crystal  symmetry  system  functional  remark  result
wurtzite aluminium nitride  P6$_{3}$mc, hexagonal  $\mathrm{Ca_{Al}}$–$\mathrm{Ge_{Al}}$, charge -1, spin 1/2, about C1 symmetry, nucleus: Ge with 4 N at 1.88 to 2.01 Å, part of the defect and with the most spin  hybrid DFT (HSE06)  this charge is never the stable one; the isotropic part lacks core polarization  isotropic ⁷³Ge hyperfine constant -479 MHz; uniaxial part (A∥ − A$_{iso}$)/2 of the Ge-73 hyperfine tensor -10.2 MHz
amorphous In-Ga-Zn oxide (In:Ga:Zn = 3:1:1)  -  O atom (bonded to 2 In and 1 Ga; 3.68 Å from the defect) at an O vacancy with one H 3.6 Å away (charge -1; as H on metal; the missing O was bonded to 3 In; the metals nearest to the vacant site are Ga at 1.7 Å, In at 1.7 Å, In at 2.3 Å, In at 3.1 Å and In at 3.1 Å)  DFT (r2SCAN)  not checked against measurements; a learned potential made the glass; it may ionize in a larger cell; metals trap two of the electrons, and in HSE06 such forms are almost never as stable as charge +1; without the cell's charged background, about 0.2 eV higher per unit of positive charge; with the core hole its sign may differ  O 1s binding energy shift without final-state effects, relative to the O average in the defect-free film -0.19 eV; ΔE$_{B}$(O 1s, initial state) with respect to the same site in the defect-free cell -0.06 eV
tetragonal SrTiO3  I4/mcm  Co on Ti's site, charge +1, spin 1, about C1 symmetry, nucleus: O with 1 Co at 1.76 Å, 1 Ti at 2.25 Å and 4 Sr at 2.68 to 2.81 Å, 1.76 Å from the atom with the most spin  r²SCAN on HSE06 geometries  a lower, rearranged state exists; some of the distortion may be the host's own  e²qQ/h for ¹⁷O -4.56 MHz; integrated spin magnetization in the atom's Voronoi volume 0.320 electrons
Mo (molybdenum)  Im$\bar{3}$m, cubic  randomly placed Ti atoms on Mo sites, N$_{defects}$/N$_{sites}$ = 6.0/100  r²SCAN on PBEsol geometries  -  approximate Mo share of the projected DOS at the Fermi level 94 %; approximate Ti share of the projected DOS at the Fermi level 6 %
acid dissociation [Ce(C$_{2}$H$_{6}$O$_{7}$P$_{2}$)(H$_{2}$O)$_{7}$]²⁺ ⇌ [Ce(C$_{2}$H$_{6}$O$_{7}$P$_{2}$)(OH)(H$_{2}$O)$_{5}$]⁺ + H$_{2}$O + H⁺ in water  -  ligand, in any protonation state: 1-hydroxyethane-1,1-diphosphonate  ωB97M-V/C-PCM//B3LYP-D4 with no outer waters and a literature proton hydration energy  the same calculation in ωB97M-V/SMD missed its lab check  pK_a at 25 °C -6.1
m-hafnium(IV) oxide  -  point defect $\mathrm{C_{i}}$  DD-RSH-CAM  a lower state may be missing; this method missed its lab check  (+/2-) thermodynamic transition level above the valence band edge 4.44 eV; (+/2-) thermodynamic transition level below the conduction band edge 2.40 eV
bare RuAl(110) surface  -  ordered monolayer of the phosphonic acid C2H7O3P (R-PO(OH)2 → RPO3H* + ½ H2, R = ethyl)  optB88-vdW on rev-vdW-DF2 geometries  not checked against measurements; r2SCAN+rVV10's magnetism here may be an artefact; a small difference, which magnifies errors  differential reaction energy per molecule from 3.19 to 3.99 molecules/nm² (negative = favorable) -2.3 eV
gas-phase RhF$_{6}$···SiCl$_{4}$ adduct formed prior to ligand exchange to RhClF$_{5}$ and SiCl$_{3}$F  -  quartet spin state  PW6B95-D3(BJ)//ωB97X-D3(BJ)  not checked against measurements  enthalpy relative to the separated reactants at 298 K -64.1 kJ/mol
amorphous In-Ga-Zn oxide (In:Ga:Zn = 1:3:2)  -  Zn atom (bonded to 4 O at 1.94 to 2.06 Å), defect-free, quenched sample 8  LAK on r²SCAN geometries  such values missed their lab check; a learned potential made the glass  QCC C_Q for Zn-67 -18.7 MHz
aqueous cleavage of the Si-O bond of Si(OSiH3)2(O⁻)-OSiH3 (a cluster model of SiO2 in an alkali) by water (helped by H3PO4)  -  with 3 extra explicit water molecules and 1 M etchant, via an associative route  r²SCAN-D4/SMD//B3LYP-D4  this method missed its lab check  overall free-energy barrier ΔG‡ (25 °C, largest climb from the reactants or any earlier minimum) 54.3 kJ/mol; log10(k$_{Eyring}$/s⁻¹) per bond at 25 °C with 1 mol/L etchant 3.3
sinoite (disilicon dinitride oxide)  -  $\mathrm{Al_{Si}}$–$\mathrm{C_{N}}$, in the q = 0 charge state  DFT (r2SCAN)  such values missed their lab check  initial-state Si 2p BE shift vs. pristine bulk (one atom, 3.6 Å from defect center) -0.16 eV; initial-state N 1s BE shift vs. pristine bulk (one atom, 3.7 Å from defect center) 0.47 eV; initial-state N 1s BE shift vs. pristine bulk (one atom, 3.8 Å from defect center) 0.16 eV
monoclinic zirconium(IV) oxide  P2$_{1}$/c, monoclinic  point defect $\mathrm{Pt_{Zr}}$, overall spin moment 1 μB when the defect charge is -3, 0 μB when it is -4, metastable arrangement when it is -4  DD-r²SCAN  one charge is never the lowest (negative U); it has rearranged away from the named sites  (3-/4-) thermodynamic transition level above the valence band edge 5.04 eV; (3-/4-) thermodynamic transition level below the conduction band edge 0.97 eV